Relaxed structures from a DFT study of C on S's site in free-standing monolayer MoS2 (2H) under 4% biaxial tension

They can include metastable forms and reference structures, such as a clean host or a free molecule. Learned potentials proposed many of the starting structures, and made any amorphous part.

A slab (CMo36S71, charge +2), relaxed in r2SCAN+rVV10:
108
Lattice="19.7951 0 0 -9.8976 17.1431 0 0 0 19" pbc="T T F"
S 16.395 1.843 7.789
S 6.595 1.907 7.943
S 9.874 1.901 7.917
S 13.137 1.898 7.883
S 5.002 4.769 7.934
S 8.272 4.771 7.927
S 11.548 4.782 7.93
S 14.835 4.811 7.927
S 6.632 7.641 7.928
S 9.918 7.636 7.944
S 3.334 7.659 7.929
S 1.644 10.467 7.94
S 4.965 10.498 7.925
S 8.27 10.488 7.944
S -0.023 13.314 7.938
S 3.287 13.321 7.919
S 6.611 13.33 7.929
S 8.276 16.149 7.906
S -8.278 16.174 7.949
S -1.679 16.182 7.938
S 1.62 16.174 7.909
S 4.931 16.163 7.899
S 3.286 1.948 7.974
S -1.686 4.827 7.951
S 1.724 4.788 7.97
S -3.323 7.593 7.976
S 0.018 7.583 7.973
S 13.201 7.636 7.967
S -1.661 10.439 7.966
S -4.955 10.464 7.978
S 11.557 10.483 7.967
S -6.61 13.334 7.974
S -3.324 13.322 7.963
S 9.908 13.326 7.967
S -4.991 16.208 7.973
S 0.002 1.91 8.091
Mo 11.526 2.857 9.43
Mo 14.794 2.854 9.383
Mo 17.901 2.911 9.362
Mo 6.639 5.734 9.448
Mo 4.982 8.603 9.446
Mo 3.302 11.429 9.448
Mo 1.637 14.277 9.44
Mo 4.941 14.275 9.433
Mo -0.016 17.138 9.44
Mo 3.277 17.136 9.412
Mo 6.59 17.14 9.393
Mo 9.874 17.09 9.445
Mo 3.257 0.044 9.486
Mo 6.585 0.007 9.467
Mo 4.972 2.876 9.472
Mo 8.251 2.863 9.451
Mo 0.072 5.689 9.508
Mo 9.908 5.723 9.454
Mo 13.188 5.721 9.472
Mo 16.476 5.694 9.49
Mo 3.39 5.772 9.461
Mo -1.646 8.527 9.488
Mo 1.67 8.572 9.468
Mo 8.267 8.585 9.459
Mo 11.552 8.578 9.483
Mo 14.843 8.563 9.507
Mo -6.599 11.429 9.496
Mo -3.305 11.414 9.487
Mo -0.004 11.413 9.465
Mo 6.608 11.438 9.454
Mo 9.903 11.429 9.483
Mo -4.966 14.29 9.488
Mo -1.664 14.279 9.463
Mo 8.24 14.277 9.472
Mo 11.542 14.286 9.503
Mo 1.712 3.003 9.582
C -0.224 3.254 10.401
S 13.171 1.896 10.929
S 16.412 1.888 10.899
S 1.643 16.188 10.949
S 4.939 16.191 10.927
S 8.232 16.219 10.94
S 3.31 1.95 11.019
S 6.617 1.911 10.984
S 9.894 1.899 10.96
S 11.537 4.749 10.97
S 14.828 4.721 10.959
S 5.026 4.791 10.981
S 8.27 4.769 10.973
S 1.838 4.923 11.036
S -3.295 7.574 11.009
S 0.026 7.605 11
S 6.623 7.639 10.971
S 9.9 7.62 10.987
S 13.184 7.612 11.01
S 3.359 7.676 10.979
S -4.948 10.476 11.016
S -1.645 10.452 10.995
S 1.659 10.48 10.979
S 4.961 10.496 10.971
S 8.246 10.48 10.987
S 11.546 10.476 11.01
S -6.599 13.334 11.014
S -3.302 13.334 10.996
S -0.004 13.328 10.973
S 3.292 13.336 10.96
S 6.578 13.334 10.972
S 9.883 13.327 11.002
S -8.292 16.226 10.982
S -4.972 16.213 10.993
S -1.655 16.19 10.975
S -1.275 4.463 11.211

A slab (CMo36S71, charge +2, net moment 2 μB), relaxed in r2SCAN+rVV10:
108
Lattice="19.7951 0 0 -9.8976 17.1431 0 0 0 19" pbc="T T F"
S 16.378 1.838 7.86
S 4.903 16.149 7.944
S 8.235 16.128 7.927
S 6.587 1.914 7.989
S 9.871 1.902 7.975
S 13.14 1.891 7.958
S 3.275 1.967 8.005
S 5.015 4.785 7.98
S 8.285 4.77 7.982
S 11.569 4.769 7.993
S 14.869 4.767 8.015
S 1.768 4.868 7.97
S -3.286 7.56 8.029
S 0.032 7.616 7.981
S 6.65 7.641 7.971
S 9.939 7.625 7.993
S 13.23 7.608 8.021
S 3.358 7.682 7.964
S -4.94 10.447 8.018
S -1.658 10.447 8
S 1.65 10.483 7.968
S 4.974 10.5 7.959
S 8.281 10.48 7.98
S 11.573 10.468 8.005
S -6.602 13.325 8.006
S -3.326 13.325 8.002
S -0.031 13.321 7.976
S 3.276 13.32 7.953
S 6.599 13.316 7.958
S 9.91 13.321 7.994
S -8.262 16.181 7.975
S -5 16.217 8.015
S -1.691 16.188 7.986
S 1.606 16.175 7.959
S -0.024 1.899 8.15
S -1.649 4.737 8.054
Mo 6.556 17.107 9.448
Mo 9.815 17.057 9.442
Mo 3.244 0.045 9.524
Mo 6.572 0.015 9.511
Mo 17.855 2.707 9.514
Mo 11.522 2.849 9.492
Mo 14.796 2.814 9.48
Mo 4.963 2.886 9.507
Mo 8.245 2.863 9.501
Mo 6.651 5.74 9.495
Mo 9.925 5.718 9.507
Mo 13.213 5.7 9.533
Mo 0.131 5.756 9.539
Mo 3.408 5.804 9.502
Mo -4.923 8.547 9.547
Mo -1.623 8.537 9.519
Mo 1.684 8.596 9.493
Mo 5 8.614 9.482
Mo 8.284 8.583 9.499
Mo 11.574 8.567 9.526
Mo -6.588 11.421 9.529
Mo -3.3 11.415 9.522
Mo -0.001 11.42 9.496
Mo 3.305 11.432 9.479
Mo 6.615 11.434 9.485
Mo 9.914 11.425 9.511
Mo -4.971 14.293 9.521
Mo -1.672 14.281 9.503
Mo 1.628 14.274 9.479
Mo 4.929 14.257 9.468
Mo 8.228 14.265 9.492
Mo 11.543 14.283 9.517
Mo -0.028 17.135 9.49
Mo 3.259 17.12 9.467
Mo 1.698 3.114 9.558
Mo -3.27 5.663 9.552
C -0.26 3.561 10.143
S 16.346 1.782 11.044
S 6.595 1.918 11.026
S 9.88 1.894 11.012
S 13.147 1.871 10.996
S 3.26 1.985 11.027
S 11.55 4.743 11.028
S 14.857 4.71 11.033
S 5.03 4.796 11.019
S 8.277 4.77 11.019
S 0.054 7.649 11.037
S 6.637 7.646 11.011
S 9.918 7.62 11.029
S 3.372 7.703 11.012
S -4.935 10.466 11.049
S -1.637 10.458 11.025
S 1.665 10.492 11.008
S 4.969 10.503 11.002
S 8.26 10.483 11.017
S 11.558 10.474 11.04
S -6.604 13.336 11.04
S -3.31 13.334 11.03
S -0.011 13.327 11.008
S 3.285 13.327 10.994
S 6.58 13.326 11.001
S 9.887 13.33 11.02
S -8.323 16.226 11.002
S -4.99 16.218 11.026
S -1.672 16.19 11.016
S 1.625 16.174 10.996
S 4.914 16.153 10.973
S 8.207 16.188 10.99
S -1.407 4.559 11.14
S 1.849 4.963 11.099
S -3.256 7.571 11.054
S 13.212 7.604 11.054

A slab (CMo36S71, charge +2), relaxed in r2SCAN+rVV10:
108
Lattice="19.7951 0 0 -9.8976 17.1431 0 0 0 19" pbc="T T F"
S -0.001 1.904 7.988
S 3.354 1.911 7.953
S 6.619 1.903 8.003
S 9.898 1.903 8.018
S 13.176 1.903 8.004
S 16.44 1.911 7.953
S -1.684 4.806 7.954
S 1.683 4.806 7.953
S 4.966 4.771 8.003
S 8.253 4.762 8.017
S 11.542 4.762 8.017
S 14.829 4.771 8.005
S -3.309 7.638 8.004
S 0 7.627 8.002
S 3.308 7.638 8.003
S 6.602 7.622 8.017
S 9.898 7.618 8.021
S 13.193 7.622 8.017
S -4.948 10.476 8.018
S -1.65 10.479 8.015
S 1.65 10.479 8.014
S 4.948 10.476 8.018
S 8.246 10.47 8.016
S 11.549 10.47 8.017
S -6.587 13.315 8.003
S -3.296 13.331 8.014
S 0 13.333 8.017
S 3.296 13.331 8.014
S 6.586 13.315 8.003
S 9.897 13.313 8.003
S -8.226 16.138 7.952
S 8.226 16.138 7.953
S -4.941 16.185 8.001
S -1.646 16.189 8.014
S 1.646 16.189 8.014
S 4.941 16.186 8.002
Mo 1.714 2.894 9.425
Mo 18.08 2.894 9.426
Mo 9.897 17.067 9.425
Mo 3.288 0.006 9.491
Mo 6.6 0.002 9.522
Mo 13.195 0.002 9.523
Mo 16.507 0.005 9.492
Mo 4.966 2.853 9.503
Mo 8.25 2.856 9.531
Mo 11.545 2.856 9.531
Mo 14.829 2.853 9.504
Mo -3.305 5.731 9.504
Mo 0 5.701 9.492
Mo 3.305 5.73 9.503
Mo 6.604 5.717 9.527
Mo 9.897 5.713 9.534
Mo 13.191 5.717 9.528
Mo -4.949 8.573 9.531
Mo -1.653 8.571 9.523
Mo 1.652 8.571 9.523
Mo 4.949 8.573 9.531
Mo 8.247 8.571 9.533
Mo 11.548 8.571 9.534
Mo -6.597 11.427 9.531
Mo -3.298 11.429 9.531
Mo 0 11.427 9.53
Mo 3.298 11.429 9.531
Mo 6.597 11.426 9.531
Mo 9.897 11.421 9.527
Mo -8.237 14.271 9.503
Mo -4.95 14.283 9.522
Mo -1.651 14.286 9.53
Mo 1.65 14.286 9.53
Mo 4.95 14.283 9.522
Mo 8.236 14.272 9.503
Mo 0 17.141 9.531
C -0.001 1.904 10.032
S 3.269 1.915 11.002
S 6.594 1.902 11.039
S 9.897 1.902 11.046
S 13.201 1.902 11.04
S 16.526 1.914 11.003
S -1.644 4.73 11.003
S 1.644 4.729 11.002
S 4.946 4.759 11.024
S 8.247 4.76 11.046
S 11.548 4.76 11.046
S 14.849 4.76 11.025
S -3.295 7.616 11.04
S 0 7.596 11.022
S 3.295 7.616 11.039
S 6.597 7.618 11.045
S 9.897 7.618 11.048
S 13.198 7.618 11.046
S -4.947 10.477 11.046
S -1.648 10.471 11.043
S 1.648 10.471 11.042
S 4.947 10.476 11.046
S 8.248 10.477 11.046
S 11.547 10.477 11.046
S -6.599 13.338 11.039
S -3.303 13.337 11.042
S 0 13.333 11.044
S 3.302 13.336 11.042
S 6.599 13.338 11.039
S 9.897 13.336 11.024
S -8.273 16.21 11.002
S -4.969 16.202 11.021
S -1.655 16.191 11.042
S 1.654 16.191 11.042
S 4.969 16.201 11.022
S 8.272 16.211 11.003

A slab (CMo36S71), relaxed in r2SCAN+rVV10:
108
Lattice="19.7951 0 0 -9.8976 17.1431 0 0 0 19" pbc="T T F"
S -1.678 4.803 7.95
S 0 1.904 7.953
S 3.349 1.908 7.951
S 6.618 1.902 7.998
S 9.897 1.903 8.011
S 13.177 1.902 7.997
S 16.446 1.908 7.95
S 1.678 4.802 7.951
S 4.964 4.77 7.998
S 8.253 4.763 8.011
S 11.542 4.763 8.011
S 14.831 4.77 7.997
S -3.308 7.637 7.997
S 0 7.631 7.994
S 3.308 7.637 7.998
S 6.602 7.622 8.011
S 9.898 7.619 8.016
S 13.193 7.622 8.011
S -4.948 10.476 8.011
S -1.65 10.481 8.007
S 1.65 10.481 8.007
S 4.948 10.476 8.011
S 8.247 10.471 8.011
S 11.549 10.471 8.011
S -6.587 13.317 7.998
S -3.295 13.33 8.007
S 0 13.333 8.01
S 3.296 13.33 8.007
S 6.587 13.316 7.998
S 9.898 13.316 7.998
S -8.226 16.145 7.952
S 8.227 16.145 7.951
S -4.938 16.184 7.995
S -1.645 16.188 8.007
S 1.645 16.188 8.007
S 4.938 16.184 7.994
Mo 1.699 2.886 9.428
Mo 18.095 2.886 9.427
Mo 9.897 17.085 9.428
Mo 3.294 0.003 9.491
Mo 6.601 0.001 9.52
Mo 13.194 0.001 9.519
Mo 16.502 0.003 9.49
Mo 4.963 2.852 9.501
Mo 8.25 2.856 9.528
Mo 11.545 2.856 9.528
Mo 14.832 2.852 9.5
Mo -3.302 5.729 9.5
Mo 0 5.707 9.49
Mo 3.302 5.729 9.5
Mo 6.603 5.716 9.525
Mo 9.898 5.713 9.532
Mo 13.192 5.716 9.525
Mo -4.949 8.573 9.528
Mo -1.652 8.573 9.519
Mo 1.652 8.573 9.519
Mo 4.949 8.573 9.528
Mo 8.248 8.571 9.532
Mo 11.548 8.571 9.532
Mo -6.597 11.427 9.528
Mo -3.298 11.429 9.528
Mo 0 11.428 9.527
Mo 3.298 11.429 9.528
Mo 6.597 11.427 9.528
Mo 9.898 11.423 9.526
Mo -8.237 14.276 9.501
Mo -4.948 14.282 9.52
Mo -1.65 14.285 9.528
Mo 1.65 14.285 9.527
Mo 4.949 14.282 9.519
Mo 8.237 14.275 9.501
Mo 0 17.141 9.528
C -0.001 1.905 10.067
S 3.27 1.912 11.003
S 6.594 1.902 11.04
S 9.898 1.902 11.047
S 13.201 1.901 11.039
S 16.525 1.912 11.002
S -1.641 4.733 11.002
S 1.641 4.733 11.002
S 4.944 4.759 11.026
S 8.246 4.76 11.048
S 11.549 4.76 11.047
S 14.851 4.759 11.025
S -3.295 7.616 11.039
S 0 7.601 11.023
S 3.295 7.616 11.039
S 6.597 7.617 11.048
S 13.199 7.617 11.047
S -4.947 10.476 11.047
S -1.648 10.472 11.044
S 1.648 10.472 11.044
S 4.947 10.476 11.047
S 8.248 10.478 11.048
S 11.547 10.478 11.048
S -6.598 13.338 11.04
S -3.301 13.336 11.044
S 0 13.333 11.045
S 3.302 13.336 11.044
S 6.598 13.338 11.04
S 9.898 13.339 11.026
S -8.269 16.212 11.003
S -4.963 16.199 11.025
S -1.653 16.191 11.044
S 1.654 16.191 11.044
S 4.964 16.199 11.024
S 8.269 16.212 11.003
S 9.898 7.618 11.05

A slab (CMo36S71), relaxed in r2SCAN+rVV10:
108
Lattice="19.7951 0 0 -9.8976 17.1431 0 0 0 19" pbc="T T F"
S 0 1.905 7.957
S 3.35 1.908 7.952
S 6.619 1.903 7.997
S 9.899 1.904 8.01
S 13.178 1.903 7.998
S 16.446 1.909 7.953
S -1.678 4.803 7.953
S 1.679 4.803 7.952
S 4.964 4.77 7.998
S 8.254 4.763 8.009
S 11.543 4.763 8.01
S 14.832 4.77 7.999
S -3.307 7.637 7.998
S 0.001 7.63 7.995
S 3.308 7.636 7.997
S 6.603 7.622 8.009
S 9.898 7.619 8.014
S 13.194 7.622 8.01
S -4.947 10.476 8.01
S -1.649 10.48 8.006
S 1.651 10.48 8.006
S 4.949 10.476 8.01
S 8.247 10.471 8.01
S 11.549 10.471 8.01
S -6.586 13.317 7.997
S -3.295 13.331 8.005
S 0.001 13.333 8.008
S 3.297 13.331 8.006
S 6.588 13.317 7.998
S 9.898 13.316 7.998
S -8.226 16.145 7.952
S 8.227 16.145 7.953
S -4.938 16.185 7.994
S -1.645 16.189 8.005
S 1.647 16.189 8.006
S 4.94 16.185 7.995
Mo 1.701 2.886 9.429
Mo 18.095 2.887 9.43
Mo 9.899 17.084 9.429
Mo 3.294 0.003 9.492
Mo 6.602 0.001 9.518
Mo 9.898 -0.002 9.527
Mo 13.194 0.001 9.52
Mo 16.502 0.003 9.493
Mo 4.964 2.852 9.501
Mo 8.251 2.856 9.527
Mo 11.546 2.856 9.527
Mo 14.832 2.852 9.502
Mo -3.302 5.729 9.502
Mo 0 5.707 9.492
Mo 3.303 5.729 9.501
Mo 6.604 5.717 9.524
Mo 9.898 5.714 9.53
Mo 13.192 5.717 9.525
Mo -4.949 8.573 9.527
Mo -1.652 8.573 9.519
Mo 1.653 8.573 9.519
Mo 4.95 8.573 9.527
Mo 8.248 8.572 9.53
Mo 11.548 8.572 9.53
Mo -6.596 11.427 9.527
Mo -3.297 11.429 9.527
Mo 0.001 11.428 9.526
Mo 3.299 11.429 9.527
Mo 6.597 11.427 9.527
Mo 9.898 11.423 9.524
Mo -8.236 14.275 9.501
Mo -4.948 14.282 9.518
Mo -1.649 14.286 9.525
Mo 1.651 14.286 9.526
Mo 4.949 14.283 9.519
Mo 8.237 14.275 9.502
C 0 1.905 10.065
S 3.27 1.911 11.004
S 6.595 1.902 11.039
S 9.898 1.903 11.046
S 13.201 1.902 11.04
S 16.526 1.912 11.005
S -1.641 4.733 11.004
S 1.643 4.733 11.004
S 4.946 4.759 11.026
S 8.247 4.761 11.046
S 11.549 4.761 11.047
S 14.851 4.76 11.027
S -3.294 7.617 11.04
S 0.001 7.602 11.024
S 3.296 7.617 11.039
S 6.598 7.618 11.046
S 9.898 7.619 11.048
S 13.199 7.618 11.047
S -4.946 10.477 11.046
S -1.647 10.473 11.043
S 1.649 10.473 11.043
S 4.948 10.477 11.046
S 8.249 10.478 11.046
S 11.548 10.478 11.046
S -6.597 13.338 11.039
S -3.3 13.336 11.042
S 0.001 13.333 11.043
S 3.302 13.336 11.043
S 6.598 13.338 11.04
S 9.898 13.338 11.026
S -8.268 16.212 11.004
S -4.962 16.199 11.024
S -1.652 16.191 11.043
S 1.653 16.191 11.043
S 4.964 16.199 11.025
S 8.27 16.212 11.004

A slab (CMo36S71, charge +1, net moment 1 μB), relaxed in r2SCAN+rVV10:
108
Lattice="19.7951 0 0 -9.8976 17.1431 0 0 0 19" pbc="T T F"
S 0 1.904 7.977
S 3.351 1.91 7.953
S 6.618 1.903 8.001
S 9.898 1.903 8.014
S 13.177 1.903 8.001
S 16.444 1.91 7.953
S -1.681 4.804 7.953
S 1.681 4.804 7.953
S 4.964 4.77 8.001
S 8.253 4.762 8.013
S 11.542 4.762 8.013
S 14.831 4.77 8.001
S -3.308 7.636 8.001
S 0 7.628 7.998
S 3.308 7.637 8
S 6.602 7.622 8.013
S 9.898 7.618 8.017
S 13.193 7.622 8.013
S -4.948 10.476 8.014
S -1.65 10.479 8.01
S 1.65 10.479 8.01
S 4.948 10.476 8.014
S 8.246 10.471 8.013
S 11.549 10.471 8.013
S -6.587 13.316 8
S -3.297 13.331 8.01
S 0 13.333 8.013
S 3.296 13.331 8.01
S 6.587 13.316 8
S 9.897 13.315 8.001
S -8.227 16.142 7.953
S 8.226 16.142 7.953
S -4.941 16.185 7.998
S -1.646 16.189 8.01
S 1.646 16.189 8.01
S 4.941 16.185 7.999
Mo 1.709 2.891 9.429
Mo 18.086 2.891 9.428
Mo 9.897 17.074 9.428
Mo 3.29 0.005 9.493
Mo 6.6 0.001 9.521
Mo 13.195 0.002 9.521
Mo 16.504 0.004 9.493
Mo 4.965 2.853 9.503
Mo 8.25 2.856 9.529
Mo 11.545 2.856 9.529
Mo 14.83 2.853 9.503
Mo -3.304 5.73 9.503
Mo 0 5.704 9.493
Mo 3.304 5.73 9.503
Mo 6.604 5.717 9.525
Mo 9.898 5.713 9.531
Mo 13.191 5.717 9.526
Mo -4.949 8.573 9.529
Mo -1.652 8.572 9.521
Mo 1.652 8.572 9.521
Mo 4.949 8.573 9.529
Mo 8.247 8.571 9.531
Mo 11.548 8.571 9.531
Mo -6.597 11.427 9.529
Mo -3.298 11.429 9.529
Mo 0 11.427 9.527
Mo 3.298 11.429 9.529
Mo 6.597 11.427 9.528
Mo 9.897 11.422 9.525
Mo -8.237 14.273 9.503
Mo -4.95 14.283 9.521
Mo -1.65 14.286 9.528
Mo 1.65 14.286 9.527
Mo 4.949 14.283 9.521
Mo 8.236 14.273 9.503
Mo 0 17.141 9.529
C 0 1.904 10.048
S 3.27 1.913 11.004
S 6.594 1.902 11.039
S 9.898 1.902 11.046
S 13.201 1.902 11.04
S 16.525 1.913 11.004
S -1.643 4.732 11.004
S 1.643 4.732 11.004
S 4.946 4.76 11.025
S 8.247 4.761 11.046
S 11.548 4.761 11.046
S 14.849 4.76 11.026
S -3.295 7.616 11.04
S 0 7.599 11.023
S 3.295 7.617 11.039
S 6.597 7.618 11.045
S 9.897 7.618 11.047
S 13.198 7.618 11.046
S -4.947 10.477 11.046
S -1.648 10.472 11.042
S 1.648 10.472 11.042
S 4.947 10.477 11.045
S 8.248 10.477 11.045
S 11.547 10.477 11.045
S -6.598 13.338 11.039
S -3.302 13.336 11.042
S 0 13.333 11.043
S 3.302 13.336 11.042
S 6.598 13.337 11.039
S 9.897 13.336 11.025
S -8.271 16.211 11.004
S -4.966 16.2 11.023
S -1.654 16.191 11.042
S 1.654 16.191 11.042
S 4.966 16.2 11.023
S 8.27 16.21 11.004

A slab (CMo36S71), relaxed in HSE06:
108
Lattice="19.6581 0 0 -9.829 17.0244 0 0 0 19" pbc="T T F"
S 0.001 1.891 7.989
S 3.331 1.898 7.96
S 6.573 1.889 8.007
S 9.829 1.89 8.019
S 13.085 1.889 8.005
S 16.328 1.898 7.958
S 4.931 4.738 8.009
S 8.196 4.73 8.019
S 11.462 4.73 8.019
S 14.727 4.739 8.008
S -1.671 4.772 7.959
S 1.671 4.772 7.96
S -3.285 7.585 8.006
S 0 7.575 8.004
S 3.285 7.585 8.006
S 6.557 7.57 8.019
S 9.829 7.566 8.024
S 13.102 7.571 8.019
S -4.914 10.405 8.02
S -1.638 10.408 8.016
S 1.638 10.408 8.016
S 4.914 10.404 8.02
S 8.19 10.399 8.02
S 11.469 10.399 8.02
S -6.54 13.224 8.007
S -3.273 13.239 8.016
S 0 13.241 8.019
S 3.273 13.239 8.015
S 6.541 13.225 8.006
S 9.83 13.222 8.009
S -8.169 16.029 7.961
S 8.17 16.028 7.959
S -4.907 16.074 8.006
S -1.635 16.076 8.016
S 1.634 16.076 8.015
S 4.907 16.074 8.004
Mo 1.699 2.872 9.432
Mo 17.96 2.872 9.43
Mo 9.829 16.954 9.431
Mo 3.267 0.006 9.493
Mo 6.555 0.002 9.521
Mo 13.103 0.002 9.519
Mo 16.391 0.006 9.491
Mo 4.932 2.832 9.504
Mo 8.193 2.837 9.529
Mo 11.465 2.837 9.527
Mo 14.727 2.833 9.502
Mo -3.281 5.692 9.502
Mo 0 5.664 9.492
Mo 3.281 5.692 9.503
Mo 6.559 5.678 9.526
Mo 9.829 5.674 9.532
Mo 13.099 5.678 9.525
Mo -4.915 8.514 9.528
Mo -1.641 8.513 9.52
Mo 1.641 8.513 9.52
Mo 4.915 8.514 9.528
Mo 8.19 8.513 9.532
Mo 11.468 8.513 9.532
Mo -6.551 11.348 9.529
Mo 0 11.349 9.527
Mo 6.551 11.348 9.529
Mo 9.829 11.343 9.526
Mo -3.275 11.35 9.529
Mo 3.275 11.35 9.528
Mo -8.178 14.175 9.505
Mo -4.915 14.183 9.521
Mo -1.639 14.187 9.528
Mo 1.639 14.187 9.527
Mo 4.915 14.184 9.52
Mo 8.178 14.175 9.504
Mo 0 17.023 9.528
C 0.001 1.891 10.051
S 3.251 1.902 11
S 6.551 1.889 11.034
S 9.83 1.89 11.039
S 13.108 1.889 11.032
S 16.407 1.901 10.998
S -1.635 4.702 10.998
S 1.635 4.703 10.999
S 4.912 4.728 11.019
S 8.19 4.728 11.04
S 11.469 4.728 11.039
S 14.746 4.727 11.017
S 0 7.546 11.015
S -3.273 7.565 11.033
S 3.273 7.566 11.033
S 6.551 7.566 11.04
S 9.829 7.566 11.042
S 13.107 7.566 11.04
S -4.912 10.404 11.04
S -1.637 10.4 11.036
S 1.637 10.4 11.036
S 4.913 10.405 11.039
S 8.19 10.405 11.04
S 11.467 10.405 11.04
S -6.551 13.244 11.034
S -3.278 13.244 11.037
S 0 13.241 11.037
S 3.279 13.244 11.036
S 6.551 13.245 11.033
S 9.829 13.245 11.019
S -8.212 16.096 11
S -4.931 16.089 11.017
S -1.641 16.079 11.036
S 1.642 16.079 11.036
S 4.932 16.089 11.014
S 8.211 16.095 10.999

A slab (CMo36S71, charge -1, net moment 1 μB), relaxed in r2SCAN+rVV10:
108
Lattice="19.7951 0 0 -9.8976 17.1431 0 0 0 19" pbc="T T F"
S 0 1.905 7.879
S 3.304 1.897 8.05
S 6.601 1.901 8.077
S 9.898 1.902 8.085
S 13.196 1.9 8.078
S 16.492 1.896 8.05
S -1.644 4.77 8.05
S 1.646 4.77 8.05
S 4.946 4.76 8.071
S 8.248 4.759 8.084
S 11.549 4.759 8.084
S 14.85 4.76 8.072
S -3.296 7.622 8.077
S 0.001 7.627 8.071
S 3.297 7.622 8.077
S 6.596 7.62 8.084
S 9.898 7.619 8.086
S 13.2 7.619 8.084
S -4.946 10.477 8.085
S -1.648 10.479 8.083
S 1.649 10.479 8.084
S 4.947 10.477 8.085
S 8.247 10.478 8.084
S 11.55 10.478 8.084
S -6.594 13.334 8.077
S -3.295 13.333 8.083
S 0.001 13.333 8.085
S 3.297 13.333 8.084
S 6.595 13.334 8.078
S 9.898 13.337 8.072
S -8.238 16.191 8.051
S -4.941 16.186 8.072
S -1.647 16.188 8.083
S 1.648 16.188 8.084
S 4.942 16.186 8.072
S 8.239 16.19 8.051
Mo 0 0.079 9.526
Mo -1.581 2.818 9.525
Mo 1.581 2.817 9.525
Mo 3.298 0.001 9.578
Mo 16.498 0.001 9.578
Mo 4.941 2.854 9.58
Mo 8.246 2.853 9.6
Mo 11.551 2.853 9.6
Mo 14.856 2.853 9.581
Mo -3.291 5.708 9.581
Mo 0.001 5.713 9.577
Mo 3.293 5.709 9.58
Mo 6.593 5.711 9.597
Mo 9.898 5.712 9.601
Mo 13.203 5.711 9.597
Mo -4.943 8.57 9.6
Mo -1.646 8.571 9.596
Mo 1.648 8.571 9.596
Mo 4.944 8.571 9.6
Mo 8.247 8.572 9.601
Mo 11.55 8.572 9.601
Mo -6.596 11.433 9.6
Mo -3.297 11.429 9.602
Mo 0.001 11.429 9.602
Mo 3.298 11.429 9.602
Mo 6.597 11.433 9.6
Mo 9.898 11.435 9.597
Mo -8.249 14.294 9.581
Mo -4.947 14.288 9.596
Mo -1.648 14.285 9.602
Mo 1.649 14.285 9.603
Mo 4.948 14.288 9.597
Mo 8.25 14.294 9.581
Mo -3.3 17.141 9.596
Mo 0.001 17.141 9.602
Mo 3.301 17.141 9.597
C 0 1.905 10.483
S 3.246 1.906 11.083
S 6.584 1.903 11.111
S 9.898 1.903 11.118
S 13.213 1.903 11.112
S 16.551 1.906 11.084
S -1.623 4.714 11.083
S 1.624 4.715 11.083
S 4.933 4.752 11.103
S 8.243 4.759 11.116
S 11.553 4.759 11.116
S 14.864 4.752 11.104
S -3.289 7.606 11.111
S 0.001 7.607 11.108
S 3.29 7.606 11.111
S 6.594 7.616 11.116
S 9.898 7.619 11.118
S 13.203 7.615 11.116
S -4.947 10.477 11.118
S -1.648 10.473 11.118
S 1.649 10.473 11.118
S 4.948 10.477 11.119
S 8.249 10.482 11.116
S 11.548 10.482 11.116
S -6.604 13.347 11.111
S -3.3 13.336 11.118
S 0 13.333 11.121
S 3.301 13.336 11.118
S 6.605 13.347 11.112
S 9.898 13.352 11.104
S -8.276 16.236 11.084
S -4.958 16.196 11.108
S -1.652 16.191 11.118
S 1.653 16.191 11.118
S 4.959 16.196 11.109
S 8.277 16.237 11.084
